When trigonal TaTi2O6(11-20) surface (P-31m, trigonal) (7.4 Å film) is calculated with hybrid DFT (HSE06) (remark: doubtful), the electron affinity χ is 4.24 eV.